First-principles data

r²SCAN gives Al₆BePt₂Rh₄ (R-3m, no. 166) an energy of formation of -1.1 eV per atom.
r²SCAN+rVV10 gives LaBi2 (Pnnm) a volume of 32 Å³ per atom.
r²SCAN+U predicts that Ca4Mn4ScO11 (P1) has a calculated band gap of 1.1 eV.
r²SCAN gives U₅Ge₃C (P6₃/mcm, no. 193) an energy of formation of -0.4 eV per atom.
When As2O3 (monoclinic, P21/c) is measured, the band gap is 4.0 eV. GGA-PBE predicts that As₂O₃ (arsenious oxide) (P2₁/c, no. 14) has a calculated least direct gap of 4.20 eV.
r²SCAN gives NiMn₂O₄ (nickel manganite) (Fdd2, no. 43) a density of 5.24 g/cm³ and a cohesive energy of 4.98 eV/atom.
GGA-PBE predicts that PrCr2Si2C (P4/mmm) has an energy of formation of -0.4 eV per atom.
r²SCAN gives Ni₃SrO₆ (C2/m, no. 12) an energy of formation of -1.5 eV per atom.
DD-r²SCANH with spin-orbit coupling gives double perovskite Ba₂NaIO₆ a calculated band gap of 6.0 eV.
r²SCAN predicts that CdLiP (P-3m1, no. 164) has a density of 4.42 g/cm³, an energy above competing phases of 208 meV/atom and a cohesive energy of 2.37 eV/atom.
r²SCAN+U gives Fe₂CuNa₂O₆ (C2, no. 5) a largest atomic moment of 3.94 μB, a magnetisation of 0.00 T and a lead of parallel spins over the best other order of -27 meV per magnetic atom.
r²SCAN+rVV10 gives Hf₂LaNaO₆ (Fm-3m, no. 225) a net moment of 0.0 μB per atom.